r2SCAN run on tetragonal B2LaNiRu (I-4m2, no. 119) finished: average volume per atom = 14.5 Å³/atom
HSE06 run on orthorhombic BaN8Si6 (Imm2, no. 44) finished: calculated band gap E_g = 4.52 eV
r2SCAN run on TaCu2 (P63/mmc) finished: magnetic moment per atom = 0.36 μB per atom
r2SCAN run on cubic Fe4MnTi(110) surface (F-43m, no. 216) finished: surface energy γ = 2.30 J m⁻²
HSE06 run on trigonal Sb2Sn2Te5 (P-3m1, no. 164) finished: calculated band gap in the presence of spin-orbit coupling = 0.34 eV
r²SCAN+rVV10 run on spinel CdDy2S4 finished: bulk modulus K = 72 GPa
the study of doping limits (r²SCAN, against HSE06's band edges) run on orthorhombic BaCu2S2 finished: E_C − E_F at the n-type doping limit = 1.586 eV, p-type pinning energy relative to the VBM = -0.56 eV
r2SCAN run on monoclinic CaN3Re(110) surface (C2/c, no. 15) finished: ionisation energy = 5.38 eV
the study of adsorption in HSE06 (starting from r²SCAN's structures) run on trigonal O6SbTiY(2-1-12) surface (P312, no. 149) finished: ΔE_ads(H2O) at the HSE06 level = -1.17 eV, ΔE_ads(NH3) at the HSE06 level = -1.41 eV, HSE06-calculated ΔΔE_ads(H2O − NH3) = 0.24 eV
r2SCAN run on TiV4W (F-43m) finished: volumetric mass density = 8.44 g/cm3, energy above the lowest-energy combination of other phases = 20 meV atom⁻¹, atomisation energy per atom = 5.24 eV atom⁻¹, N(E_F) = 1.68 per eV per atom
r2SCAN run on monoclinic O11Ru4Sr4 (Pm, no. 6) finished: calculated band gap E_g = 0.00 eV
r2SCAN run on β-AsLi3O4(110) surface finished: surface energy γ = 0.55 J m⁻²
r2SCAN run on orthorhombic Ga3LaO7Sr (Cmm2, no. 35) finished: bulk modulus K = 108 GPa
RPBE run on tetragonal GaHo5S4(310) surface (I4/m, no. 87) finished: RPBE adsorption energy of N = -0.27 eV
r²SCANh run on Zn16Al15SbO16N16 (Cm) finished: calculated band gap E_g = 2.85 eV
r2SCAN run on Hg3SbO4(BO3) (Pna21) finished: average volume per atom = 14.8 Å³/atom
the study of a defect in DD-RSH-CAM (with r²SCAN's lattice and size correction) run on Y3ScO6 (Ia-3), V on Y's site finished: donor ionisation energy E_C − E_D calculated with DD-RSH-CAM = 3.90 eV, defect acceptor level above the VBM (DD-RSH-CAM) = 5.26 eV, depth of the deepest CTL from the closest band edge (DD-RSH-CAM functional) = 2.87 eV
r2SCAN run on tetragonal CdGe2Y2(211) surface (P4/mbm, no. 127) finished: surface energy γ = 1.12 J m⁻²
r2SCAN run on tetragonal AlSi3W2(102) surface (P4mm, no. 99) finished: surface energy γ = 2.41 J m⁻²
r²SCAN+rVV10 run on B-O5Ta2 finished: shear modulus μ = 79 GPa, Young modulus = 199 GPa; vs experiment: O5Ta2 (phase not stated): shear modulus = 58 GPa (effective C44 of textured sputtered film, surface acoustic waves), Young's modulus = 144 GPa (film, dual ion beam sputtered, after annealing)
r2SCAN run on hexagonal AlBe3Nb2(11-20) surface (P63/mmc, no. 194) finished: electron work function = 4.64 eV
QSGW run on tetragonal MgSe4Zn3 (I-42m, no. 121) finished: calculated band gap E_g = 3.73 eV
r²SCAN+rVV10 run on Mg2Cd2Te3Se (C2), neutral Se vacancy, Se-rich finished: ΔE_f = 3.58 eV
r2SCAN run on tetragonal B2Nb2Ru(101) surface (P4/mnc, no. 128) finished: r2SCAN-calculated energy of nondissociative adsorption of H2O = -1.00 eV